Simulation summary

PBEsol on rescaled r2SCAN geometries predicts that F trapped at a vacancy of Al in Ti2AlN (P63/mmc) (remark: not checked against measurements) has a log10 of the vacancies per host atom needed to trap half of the F (100 °C) of -26.7, a log10 of the vacancies per host atom needed to trap half of the F (400 °C) of -15.0 and a log10 of the vacancies per host atom needed to trap half of the F (800 °C) of -9.6.

PBEsol on rescaled r2SCAN geometries predicts that one F atom captured by the Si monovacancy in NiSi$_2$ (nickel disilicide) (Fm$\bar{3}$m, no. 225) (remark: not checked against measurements) has a log10 of the vacancies per host atom needed to trap half of the F (100 °C) of -13.4, a log10 of the vacancies per host atom needed to trap half of the F (400 °C) of -7.9 and a log10 of the vacancies per host atom needed to trap half of the F (800 °C) of -5.4.

PBEsol on rescaled r2SCAN geometries predicts that one F atom captured by the C monovacancy in VC (vanadium(IV) carbide) (Fm$\bar{3}$m, no. 225) (remark: not checked against measurements; run without spin, though r2SCAN would give the crystal moments) has a log10 of the vacancies per host atom needed to trap half of the F (100 °C) of -32.8, a log10 of the vacancies per host atom needed to trap half of the F (400 °C) of -18.0 and a log10 of the vacancies per host atom needed to trap half of the F (800 °C) of -11.1.